ScNi4Ge [Cmmm], (110) surface plane by RPBE → ΔE_ads of undissociated N2 at the RPBE level -1.33 eV
orthorhombic Mn2B [Fddd], (013) surface by RPBE → ΔE_ads of undissociated N2 at the RPBE level -0.38 eV
La4ZnTe3 [Pm-3m], (100) surface by RPBE → ΔE_ads of undissociated N2 at the RPBE level -1.25 eV
Ti5O4 [I4/m], (130) surface by RPBE → ΔE_ads of undissociated N2 at the RPBE level -1.88 eV
LuCoGa [Pnma], (101) surface plane by RPBE → ΔE_ads of undissociated N2 at the RPBE level -1.02 eV
ZrCoSi [Pnma], (101) surface plane by RPBE → ΔE_ads of undissociated N2 at the RPBE level -0.69 eV
CaNiSi [Pnma], (101) surface plane by RPBE → ΔE_ads of undissociated N2 at the RPBE level -0.23 eV
LaMg4Zn [P-6m2], (10-10) surface plane by RPBE → ΔE_ads of undissociated N2 at the RPBE level -1.72 eV
Er3Rh2Ge3 [Cmcm], (010) surface by RPBE → ΔE_ads of undissociated N2 at the RPBE level -0.30 eV
Fe8Ga [P-3m1], (0001) surface by RPBE → ΔE_ads of undissociated N2 at the RPBE level -0.15 eV
Zr15WN16 [Im-3m], (100) surface plane by RPBE → ΔE_ads of undissociated N2 at the RPBE level -0.93 eV
Li3Sr2Bi [R-3m], (11-20) surface plane by RPBE → ΔE_ads of undissociated N2 at the RPBE level -1.29 eV
CaLa3Co4Al8 [Cmcm], (010) surface plane by RPBE → ΔE_ads of undissociated N2 at the RPBE level -0.72 eV
SmNiGa [Pnma], (101) surface plane by RPBE → ΔE_ads of undissociated N2 at the RPBE level -0.48 eV
Cr3Si-type Mo3Os, (100) surface plane by RPBE → ΔE_ads of undissociated N2 at the RPBE level -1.30 eV
ordered TbSe0.5S0.5 [R3m], (01-12) surface plane by RPBE → ΔE_ads of undissociated N2 at the RPBE level -1.22 eV
Th3GeSi4 [Amm2], (010) surface by RPBE → ΔE_ads of undissociated N2 at the RPBE level -0.58 eV
Sc4Ni5Si [P4/m], (211) surface plane by RPBE → ΔE_ads of undissociated N2 at the RPBE level -1.42 eV
Y2Co3Ga [P6_3/mmc], (10-12) surface plane by RPBE → ΔE_ads of undissociated N2 at the RPBE level -0.84 eV